Simulation summary

r²SCAN+rVV10 gives Ag$_{2}$CuSbSe$_{4}$ in I$\bar{4}$2m a net magnetic moment μ of 0.00 μB/atom.
r²SCAN gives Hf$_{3}$Ta$_{2}$B$_{6}$ in Cmmm a net magnetic moment μ of 0.00 μB/atom.
r²SCAN gives HfTiN$_{2}$ in P4/mmm a net magnetic moment μ of 0.00 μB/atom.
PBEsol gives Sc$_{7}$Ir$_{2}$Te$_{2}$ in Imm2 a net magnetic moment μ of 0.00 μB/atom.
r²SCAN+rVV10 gives BaAgIn$_{4}$ in Cmcm a net magnetic moment μ of 0.00 μB/atom.
r²SCAN predicts that FeIr$_{2}$ in Cmmm has a net magnetic moment μ of 0.00 μB/atom.
r²SCAN gives Zr$_{4}$Ru in I4/m a net magnetic moment μ of 0.00 μB/atom.
r²SCAN gives RuSb$_{3}$O$_{7}$ in C2 a net magnetic moment μ of 0.00 μB/atom.